DFT results

When a neutral N vacancy (site 2 of 3) in Ga2AlN3 (Cmc21) (24-atom cell, from the pure elements) is calculated with r²SCAN+rVV10 (remark: doubtful: it includes the strain energy of another functional's geometry), the ΔEf is 4.72 eV.

When a neutral F vacancy in KAuF4 (I4/mcm) (24-atom cell, from the pure elements) is calculated with optB88-vdW (remark: doubtful: it includes the strain energy of another functional's geometry), the ΔEf is 3.18 eV.